Computed values

C-type yttria, antimony incorporated on the yttrium sublattice (SbY), charge -3, spin 1/2, on the Y site with 6 O at a mean 2.28 Å, about C2 symmetry, nucleus: Sb with 2 O at 2.15 to 2.16 Å, part of the defect and with the most spin | r2SCAN on HSE06 geometries (remark: this charge is never the stable one; the isotropic part lacks core polarization; in a test radical the isotropic part was over 25% off the all-electron value) | ¹²¹Sb isotropic hyperfine parameter a: -584 MHz | axial hyperfine parameter b of ¹²¹Sb (A∥ = A_iso + 2b): 404 MHz